DFT results

Sr$_{4}$As$_{2}$O (space group #139), (1 0 1) surface, SrO termination above Sr, from the bulk band edges; r2SCAN+rVV10; VBM depth below vacuum 2.41 eV
TiGe$_{2}$O$_{6}$ (space group #15), (1 1 $\bar{1}$) surface, O termination above Ge, from the bulk band edges; DFT-r2SCAN; VBM depth below vacuum 8.55 eV
C7H12AgNO3S (space group C2), (100) surface, ending in H over C, half a plane of H, Ag, S and H, from the bulk band edges; DFT-HSE06; VBM depth below vacuum 5.33 eV
pyrite-type zinc diselenide (space group #205), (1 0 0) surface, Se termination above Zn, from the bulk band edges; DFT-HSE06; VBM depth below vacuum 5.38 eV